With PBEsol on r2SCAN+rVV10 geometries, we obtain for a freestanding HfO2 thin film with (111) surfaces and 5 cation layers derived from the cubic P-43m structure (after adsorption of 4 H2O per 44 Å² on each of the two surfaces) (remark: not checked against measurements; the film left that phase as it relaxed, and what it became depends on the search) a slab energy in excess of the bulk crystal and free H2O at 0 K, divided by the total area of both surfaces of -0.572 J m⁻² and an energy above the monoclinic bulk (space group P21/c), with H2O referenced to the free molecule at 0 K of -2.7 meV per cation.